ordered In0.25Al0.75As (Cc)
functional: DFT-PBEsol
formation energy per atom: -0.37 eV atom⁻¹